WSSe, neutral Se-on-S antisite defect in a sheet, biaxial strain ε∥ = -1%, cell size 36 atoms by LDA (remark: doubtful) => electron affinity 3.6 eV
KSnAs, (10-10) surface slab, ~7 Å thick, outermost As replaced by P by PBEsol => electron affinity 2.7 eV
Sc5AlN6 in C2/m, (100) surface, 14.1 Å film by PBE => electron affinity 3.0 eV
ordered Mg0.5Zn0.5O in R3m, (11-20) face, 4.9 Å thick by LDA => electron affinity 3.9 eV
ordered Ga0.5Al0.5Sb in P3m1, (11-20) face, 6.6 Å thick by BLYP+D3 => electron affinity 3.9 eV
orthorhombic tridymite (SiO2) in C2221, (110) surface, 13.1 Å film by WC => electron affinity 4.5 eV [experiment: SiO2 (amorphous): electron affinity 0.9 eV (298 K)]
germanium telluride (GeTe) in Pnma, (001) face, 4.3 Å thick by PBE => electron affinity 4.0 eV [experiment: GeTe (R3m): electron affinity 4.2 eV (2e+20 carriers per cm³, from Al-Al2O3-GeTe junction, tunnelling)]
hexagonal lanthanum oxide in P-3m1, (0001) face, 6.0 Å thick by r2SCAN => electron affinity 1.3 eV [experiment: La2O3 (P-3m1): electron affinity 1.9 eV]
marcasite-type osmium diphosphide, (010) face, 17.7 Å thick by r2SCAN => electron affinity 4.9 eV
ordered Hf0.5Zr0.5S1.5Se0.5 in Cm, 2D sheet, N = 2 layers by LAK => electron affinity 5.2 eV
α-platinum dioxide in P63mc, 2D sheet, N = 2 layers by PBE+D3(BJ) => electron affinity 5.4 eV
antimony selenide (Sb2Se3), 2D sheet by LDA => electron affinity 5.0 eV